First-principles data

compound	system	method	result
TaS2	sheet, two layers, turned 180°, S over Ta	rev-vdW-DF2	density of states N(E) averaged over approximately E_F ± 0.2 eV 0.521 states/eV per atom; binding energy per unit area between the two layers 0.384 J/m²
BrNNb	nanosheet, bilayer, 180° twist, Br on top of N	DFT (LDA)	density of states N(E) averaged over approximately E_F ± 0.2 eV 1.207 states/eV per atom
NbS₂	nanosheet, 2L, θ = 180°, S-over-hollow registry	DFT (LDA)	density of states N(E) averaged over approximately E_F ± 0.2 eV 0.800 states/eV per atom; binding energy per unit area between the two layers 0.334 J/m²
HfSTe	nanosheet, bilayer, 180° twist, Te on top of S	optB86b-vdW	density of states N(E) averaged over approximately E_F ± 0.2 eV 0.218 states/eV per atom
MgS₃Si	nanosheet, 2L, parallel orientation, S eclipsing S	DFT (LDA)	density of states N(E) averaged over approximately E_F ± 0.2 eV 0.323 states/eV per atom
Te₂Zr	nanosheet, double layer, interlayer rotation 180°, Te–Te eclipsed across the interface	DFT (LDA)	density of states N(E) averaged over approximately E_F ± 0.2 eV 0.313 states/eV per atom
SeTeZr	nanosheet	DFT (PBEsol)	density of states N(E) averaged over approximately E_F ± 0.2 eV 0.272 states/eV per atom
S₂SiTa₂	nanosheet	LDA (VWN)	density of states N(E) averaged over approximately E_F ± 0.2 eV 0.358 states/eV per atom